First-principles data

hybrid DFT (HSE06) predicts that hydrogen in an interstitial position adjacent to substitutional carbon on the oxygen site in monoclinic HfZrO4 (Pc) (ordered alloy, lowest-energy configuration for each charge state) (remark: not checked against measurements) has a formation energy relative to the unstrained crystal at -1.5% hydrostatic volume strain, charge +1, Fermi energy at the valence band edge of 129 meV, a formation energy relative to the unstrained crystal at +1.5% hydrostatic volume strain, charge +1, Fermi energy at the valence band edge of -132 meV, a change in defect formation energy at -2% biaxial strain in the (001) plane for charge state +1, with the Fermi level at the VBM of 181 meV, a change in defect formation energy at +2% biaxial strain in the (001) plane for charge state +1, with the Fermi level at the VBM of -186 meV, a change in defect formation energy at -1% strain under uniaxial stress along [100], charge state +1, Fermi level at the VBM of -9 meV and a change in defect formation energy at +1% strain under uniaxial stress along [100], charge state +1, Fermi level at the VBM of 8 meV.

hybrid DFT (HSE06) predicts that hydrogen in an interstitial position adjacent to substitutional carbon in c-Si (ground-state structure at each charge state q) has a formation energy relative to the unstrained crystal at -1.5% hydrostatic volume strain, charge +1, Fermi energy at the valence band edge of -94 meV, a formation energy relative to the unstrained crystal at +1.5% hydrostatic volume strain, charge +1, Fermi energy at the valence band edge of 88 meV, a change in defect formation energy at -2% biaxial strain in the (001) plane, most favorable orientation, charge state +1, Fermi level at the VBM of -89 meV, a change in defect formation energy at +2% biaxial strain in the (001) plane, most favorable orientation, charge state +1, Fermi level at the VBM of 291 meV, a formation energy at -1% strain under [110] uniaxial stress relative to the unstrained crystal, charge state +1, energetically most favourable orientation, Fermi level at the valence band maximum of -5 meV and a formation energy at +1% strain under [110] uniaxial stress relative to the unstrained crystal, charge state +1, energetically most favourable orientation, Fermi level at the valence band maximum of 26 meV.

hybrid DFT (HSE06) gives substitutional ruthenium on the silicon site in zinc-blende SiGe (ordered alloy, lowest-energy configuration for each charge state) (remark: the same atoms are lower as another defect; a charge isn't stable at this strain; not checked against measurements) a formation energy relative to the unstrained crystal at -1.5% hydrostatic volume strain, charge -1, Fermi energy at the valence band edge of -3 meV, a change in defect formation energy at -2% biaxial strain in the (001) plane, most favorable orientation, charge state -1, Fermi level at the VBM of -216 meV and a change in defect formation energy at +2% biaxial strain in the (001) plane, most favorable orientation, charge state -1, Fermi level at the VBM of -253 meV.

hybrid DFT (HSE06) gives lithium in an interstitial position adjacent to substitutional copper on the zinc site in wurtzite ZnO (ground-state structure at each charge state q) (remark: not checked against measurements) a hydrostatic strain-induced shift in formation energy for charge state q = 0 at ΔV/V = -1.5% of 114 meV, a hydrostatic strain-induced shift in formation energy for charge state q = 0 at ΔV/V = +1.5% of -116 meV, an E_form(ε_biax = -2%) − E_form(ε_biax = 0), (001) plane, q = 0 of 74 meV, an E_form(ε_biax = +2%) − E_form(ε_biax = 0), (001) plane, q = 0 of -132 meV, a strain-induced shift in formation energy for the lowest-energy defect orientation, uniaxial stress along [100], -1% strain, q = 0 of 3 meV and a strain-induced shift in formation energy for the lowest-energy defect orientation, uniaxial stress along [100], +1% strain, q = 0 of -20 meV.

DFT (PBEsol) predicts that substitutional manganese in body-centered cubic Nb (remark: this method makes the host too soft in shear; this method missed its lab check) has a formation energy change ΔE_form for a -1.5% hydrostatic change in cell volume of -128 meV, a formation energy change ΔE_form for a +1.5% hydrostatic change in cell volume of 124 meV, a change in defect formation energy at -1% strain under uniaxial stress along [100] of -28 meV and a change in defect formation energy at +1% strain under uniaxial stress along [100] of 24 meV.

hybrid DFT (HSE06) gives Au on Ga's site in InGaZnO4 (P2/m) (with its cations ordered, in its lowest form at each charge) (remark: not checked against measurements) a hydrostatic strain-induced shift in formation energy for charge state q = 0 at ΔV/V = -1.5% of 136 meV, a hydrostatic strain-induced shift in formation energy for charge state q = 0 at ΔV/V = +1.5% of -138 meV, an E_form(ε_biax = -2%) − E_form(ε_biax = 0), (001) plane, q = 0 of 314 meV, an E_form(ε_biax = +2%) − E_form(ε_biax = 0), (001) plane, q = 0 of -269 meV, a ΔEf (q = 0) at -1% strain under uniaxial stress along [100] of -4 meV and a ΔEf (q = 0) at +1% strain under uniaxial stress along [100] of 3 meV.

DFT (PBEsol) predicts that substitutional indium on the ruthenium site in B2 RuAl (remark: not checked against measurements) has a formation energy change ΔE_form for a -1.5% hydrostatic change in cell volume of 159 meV, a formation energy change ΔE_form for a +1.5% hydrostatic change in cell volume of -157 meV, a formation energy shift under -2% in-plane biaxial strain on (001) of 224 meV, a formation energy shift under +2% in-plane biaxial strain on (001) of -211 meV, a change in defect formation energy at -1% strain under uniaxial stress along [100] of 38 meV and a change in defect formation energy at +1% strain under uniaxial stress along [100] of -37 meV.

DFT (PBEsol) gives a carbon vacancy defect in cubic TaC (remark: not checked against measurements) a formation energy change ΔE_form for a -1.5% hydrostatic change in cell volume of -55 meV, a formation energy change ΔE_form for a +1.5% hydrostatic change in cell volume of 41 meV, a formation energy shift under -2% in-plane biaxial strain on (001) of -184 meV, a formation energy shift under +2% in-plane biaxial strain on (001) of 43 meV, a change in defect formation energy at -1% strain under uniaxial stress along [100] of -30 meV and a change in defect formation energy at +1% strain under uniaxial stress along [100] of 15 meV.

DFT (PBEsol) gives substitutional tin on the zirconium site in rock-salt ZrN (remark: not checked against measurements) a formation energy change ΔE_form for a -1.5% hydrostatic change in cell volume of 72 meV, a formation energy change ΔE_form for a +1.5% hydrostatic change in cell volume of -83 meV, a formation energy shift under -2% in-plane biaxial strain on (001) of 122 meV, a formation energy shift under +2% in-plane biaxial strain on (001) of -212 meV, a change in defect formation energy at -1% strain under uniaxial stress along [100] of 30 meV and a change in defect formation energy at +1% strain under uniaxial stress along [100] of -39 meV.

DFT (PBEsol) predicts that a silicon antisite on the molybdenum site in tetragonal MoSi2 (remark: not checked against measurements) has a formation energy change ΔE_form for a -1.5% hydrostatic change in cell volume of 72 meV, a formation energy change ΔE_form for a +1.5% hydrostatic change in cell volume of -84 meV, a formation energy shift under +2% in-plane biaxial strain on (001) of -464 meV, a change in defect formation energy at -1% strain under uniaxial stress along [100] of 43 meV and a change in defect formation energy at +1% strain under uniaxial stress along [100] of -84 meV.

hybrid DFT (HSE06) gives Ge on Al's site next to interstitial H in wurtzite AlN (P63mc) (in its lowest form at each charge) (remark: the pair may not be bound; not checked against measurements) a formation energy relative to the unstrained crystal at -1.5% hydrostatic volume strain, charge +2, Fermi energy at the valence band edge of 130 meV, a formation energy relative to the unstrained crystal at +1.5% hydrostatic volume strain, charge +2, Fermi energy at the valence band edge of -126 meV, a change in defect formation energy at -2% biaxial strain in the (001) plane for charge state +2, with the Fermi level at the VBM of -137 meV, a change in defect formation energy at +2% biaxial strain in the (001) plane for charge state +2, with the Fermi level at the VBM of 174 meV, a formation energy at -1% strain under [100] uniaxial stress relative to the unstrained crystal, charge state +2, energetically most favourable orientation, Fermi level at the valence band maximum of -36 meV and a formation energy at +1% strain under [100] uniaxial stress relative to the unstrained crystal, charge state +2, energetically most favourable orientation, Fermi level at the valence band maximum of 33 meV.

hybrid DFT (HSE06) gives hydrogen in an interstitial position adjacent to hydrogen in an interstitial position in cubic BN (F-43m) (ground-state structure at each charge state q) (remark: not checked against measurements) a hydrostatic strain-induced shift in formation energy for charge state q = 0 at ΔV/V = -1.5% of 286 meV, a hydrostatic strain-induced shift in formation energy for charge state q = 0 at ΔV/V = +1.5% of -280 meV, a ΔEf at -2% biaxial strain in the (001) plane, lowest-energy defect orientation, q = 0 of 587 meV, a ΔEf at +2% biaxial strain in the (001) plane, lowest-energy defect orientation, q = 0 of -581 meV, a strain-induced shift in formation energy for the lowest-energy defect orientation, uniaxial stress along [110], -1% strain, q = 0 of 87 meV and a strain-induced shift in formation energy for the lowest-energy defect orientation, uniaxial stress along [110], +1% strain, q = 0 of -213 meV.

hybrid DFT (HSE06) predicts that an oxygen divacancy in orthorhombic HfO2 (Pca2_1) (ground-state structure at each charge state q) (remark: not checked against measurements) has a hydrostatic strain-induced shift in formation energy for charge state q = 0 at ΔV/V = -1.5% of -94 meV, a hydrostatic strain-induced shift in formation energy for charge state q = 0 at ΔV/V = +1.5% of 78 meV, an E_form(ε_biax = -2%) − E_form(ε_biax = 0), (001) plane, q = 0 of -108 meV, an E_form(ε_biax = +2%) − E_form(ε_biax = 0), (001) plane, q = 0 of 6 meV, a ΔEf (q = 0) at -1% strain under uniaxial stress along [100] of -13 meV and a ΔEf (q = 0) at +1% strain under uniaxial stress along [100] of 4 meV.

DFT (PBEsol) gives substitutional tungsten on the aluminum site in theta-CuAl2 (I4/mcm) (remark: not checked against measurements) a formation energy change ΔE_form for a -1.5% hydrostatic change in cell volume of -35 meV, a formation energy change ΔE_form for a +1.5% hydrostatic change in cell volume of 37 meV, a formation energy shift under -2% in-plane biaxial strain on (001) of 2 meV, a formation energy shift under +2% in-plane biaxial strain on (001) of -24 meV, a change in defect formation energy at -1% strain under uniaxial stress along [100] of -4 meV and a change in defect formation energy at +1% strain under uniaxial stress along [100] of -4 meV.

hybrid DFT (HSE06) gives hydrogen in an interstitial position adjacent to substitutional fluorine on the oxygen site in cubic Y2O3 (Ia-3) (ground-state structure at each charge state q) (remark: the pair may not be bound; not checked against measurements) a formation energy relative to the unstrained crystal at -1.5% hydrostatic volume strain, charge +2, Fermi energy at the valence band edge of 68 meV, a formation energy relative to the unstrained crystal at +1.5% hydrostatic volume strain, charge +2, Fermi energy at the valence band edge of -71 meV, a change in defect formation energy at -2% biaxial strain in the (001) plane, most favorable orientation, charge state +2, Fermi level at the VBM of 75 meV, a change in defect formation energy at +2% biaxial strain in the (001) plane, most favorable orientation, charge state +2, Fermi level at the VBM of -39 meV, a formation energy at -1% strain under [110] uniaxial stress relative to the unstrained crystal, charge state +2, energetically most favourable orientation, Fermi level at the valence band maximum of 1 meV and a formation energy at +1% strain under [110] uniaxial stress relative to the unstrained crystal, charge state +2, energetically most favourable orientation, Fermi level at the valence band maximum of -22 meV.

hybrid DFT (HSE06) predicts that substitutional silver on the germanium site in tetragonal GeO2 (ground-state structure at each charge state q) (remark: not checked against measurements) has a formation energy relative to the unstrained crystal at -1.5% hydrostatic volume strain, charge +1, Fermi energy at the valence band edge of 118 meV, a formation energy relative to the unstrained crystal at +1.5% hydrostatic volume strain, charge +1, Fermi energy at the valence band edge of -116 meV, a change in defect formation energy at -2% biaxial strain in the (001) plane for charge state +1, with the Fermi level at the VBM of 133 meV, a change in defect formation energy at +2% biaxial strain in the (001) plane for charge state +1, with the Fermi level at the VBM of -121 meV, a change in defect formation energy at -1% strain under uniaxial stress along [100], charge state +1, Fermi level at the VBM of 8 meV and a change in defect formation energy at +1% strain under uniaxial stress along [100], charge state +1, Fermi level at the VBM of -26 meV.